r2SCAN on HSE06 geometries run on wurtzite AlN, B-N pair (B_Al–N_i), charge +1, spin 1, about Cs symmetry, nucleus: Al with 4 N at 1.84 to 1.89 Å, 2.66 Å from the atom with the most spin, mean of 2 alike (remark: the ground state is unsure) finished: ²⁷Al quadrupolar coupling constant = 11.7 MHz, spin density integrated over the atom's Voronoi cell = 0.028 electrons
PBEsol on HSE06 geometries run on alpha-Al2O3, C-Ca pair (C_Al–Ca_Al), charge -1, spin 1/2, about C1 symmetry, nucleus: Al with 6 O at 1.83 to 1.97 Å, 2.7 Å from the atom with the most spin (remark: the sign means little, as η is near 1) finished: ²⁷Al quadrupolar coupling constant = -1.17 MHz